{"compound": "bare w-ZnO(10-10)", "system": "ordered monolayer of the thiol C11H25NS (R-SH → RS* + H*, R = 11-aminoundecyl, H* on a surface anion), 2.98 molecules/nm², 1 per cell", "method": "rev-vdW-DF2", "remark": "this kind of calculation missed its lab check", "height of the monolayer's topmost atom above that of the uncoated surface, excluding hydrogen atoms [angstrom]": 9.6}
{"compound": "one B atom on suspended 1H-MoS2 monolayer with a closest-spaced top–bottom pair of S vacancies", "method": "RPBE-D3(0) on r2SCAN+rVV10 geometries", "remark": "r2SCAN+rVV10 missed the one such barrier measured; bonds of the sheet break open; partly strain, at r2SCAN+rVV10's lattice constant", "transition-state energy for permeation relative to the free atom [eV]": -4.53, "ΔETS (permeation, pristine-sheet adatom reference) [eV]": -1.77}
{"compound": "rearranged bare β-Si3N4(0001) after chlorine adsorption to a coverage of 2.7 nm⁻²", "system": "reaction Cl(g) → Cl(surface), simulation cell with a 1.50 nm² cross-section parallel to the surface", "method": "rev-vdW-DF2//r2SCAN+rVV10", "remark": "not checked against measurements; a rebuilt layer, which a real surface needn't reach; its edge-sharing tetrahedra may be unusually reactive", "integral reaction energy at this coverage, averaged from zero coverage [eV]": -3.52}
{"compound": "a-HfO2 with 6.7 OH/nm²", "system": "etch step *Hf + *OH + HF(g) + NH3(g) → *Hf-F + H2O(g) + NH3(g) (HF turning OH into H2O, with NH3 as the proton's relay), simulation cell with a 1.19 nm² cross-section parallel to the surface", "method": "RPBE//r2SCAN+rVV10", "remark": "not checked against measurements; a higher saddle may lie on the way; one patch of a glass that a learned potential made; the saddle covers only a later part of the step", "activation energy from the initial state [eV]": 0.00, "relative energy of the transition state, with the separated reactants as zero [eV]": -1.00}
{"compound": "F-bearing amorphous Al2O3, rearranged", "system": "one impact of a neutral 15 eV Ar atom, incident along the surface normal, on a trajectory passing 1.32 Å from the F atom 0.7 Å above the top and 1.45 Å from the Al atom 0.5 Å below the top, substrate at 0 K, at the moment of maximum force on the projectile", "method": "RPBE on r2SCAN geometries", "remark": "not checked against measurements; one trajectory, not a mean; a learned potential made the glass", "relative potential energy (reference: substrate at rest, projectile far from the surface) [eV]": 5.97}
{"compound": "octafluorocyclobutane adsorbed on fluorinated rutile TiO2(110), with 5.2 terminal F and 5.2 bridging F per nm²", "system": "0.87 intact molecules per nm²", "method": "r2SCAN+rVV10", "remark": "the surface is metastable, as it has a lower form", "net atoms-in-molecules (Bader) charge on the adsorbate [e]": 0.00, "change in vacuum level on adsorption [eV]": -0.10}
{"compound": "amorphous In-Ga-Zn-O (In:Ga:Zn = 2:1:1)", "system": "In atom (bonded to 7 O; 3.93 Å from the defect) at an O vacancy holding one H (charge +1; as H on metal; the missing O was bonded to 3 In and 1 Zn; nearest metals In at 2.0 Å, Zn at 2.0 Å, In at 2.3 Å, In at 2.4 Å and Ga at 3.2 Å)", "method": "LAK on r2SCAN geometries", "remark": "such values missed their lab check, which had only other elements; a learned potential made the glass", "¹¹⁵In quadrupolar coupling constant C_Q [MHz]": 237}
{"compound": "amorphous InGaZnO4 of low density (5.24 g/cm³)", "system": "O atom (bonded to 2 In and 1 Zn; to 3 In and 1 Zn without the defect; 3.25 Å from the defect) at interstitial H (charge +1; as a hydroxyl; nearest metals Zn at 2.5 Å, In at 2.7 Å, Zn at 3.0 Å, Zn at 3.1 Å and Ga at 3.4 Å)", "method": "LAK on r2SCAN geometries", "remark": "such values missed their lab check; a learned potential made the glass; includes a lasting rearrangement of the glass", "¹⁷O C_Q [MHz]": 3.92}
{"compound": "adsorbate-free NiAl(110)", "system": "ordered monolayer of the amine C18H39N (R-NH2 → RNH2*, R = octadecyl), 3.46 molecules/nm², 2 per cell", "method": "rev-vdW-DF2", "remark": "this kind of calculation missed its lab check; such tilts were far too large", "average tail tilt angle from the surface normal [deg]": 52.5}
{"compound": "amorphous In-Ga-Zn-O (In:Ga:Zn = 2:3:1)", "system": "Zn atom (bonded to 4 O; 3.90 Å from the defect) at interstitial H (charge -1; as a hydroxyl; nearest metals Ga at 2.4 Å, Ga at 2.5 Å, In at 2.6 Å, Ga at 2.8 Å and In at 3.2 Å)", "method": "HSE06 on r2SCAN geometries", "remark": "such values missed their lab check; a learned potential made the glass; the structure isn't a minimum in HSE06; metals trap two of the electrons, and in HSE06 such forms are almost never as stable as charge +1; the sign means little, as η is near 1", "⁶⁷Zn C_Q [MHz]": 8.1}
{"compound": "SiO2 on 4H-SiC(11-20)", "system": "Si atom (bonded to 3 C at 1.84 to 1.87 Å and 1 O at 1.84 Å; 1.9 Å from the defect's centre; 2.3 Å into the 4H-SiC from the interface) at a C vacancy (charge +2; 2.2 Å into the 4H-SiC from the interface) in a stack", "method": "r2SCAN ΔSCF on HSE06 geometries", "remark": "atoms' shifts narrowly missed their lab check; one small model of the interface; atoms move off their sites; the frozen core made Si's shifts 12% too large in test molecules", "defect-induced shift in the Si 2p binding energy of the same atom [eV]": 1.82}
{"compound": "the reaction Al(CH3CH(CH2)CH3)2(EtCp)* → Al(CH3CH(CH2)CH3)(EtCp)* + CH3CH(CH2)CH3* on Al/Ru-terminated RuAl(110)", "method": "harmonic transition-state theory on RPBE//rev-vdW-DF2", "remark": "an adsorbate's ring lies on the surface, and has nearly left its metal", "log10 of the rate constant of the forward reaction in s⁻¹ at 200 °C": 11.6, "log10 of the rate constant of the forward reaction in s⁻¹ at 300 °C": 12.0, "log10 of the rate constant of the forward reaction in s⁻¹ at 400 °C": 12.2, "log10 of the reverse reaction rate per site in s⁻¹ at unit coverages and 300 °C": 6.9}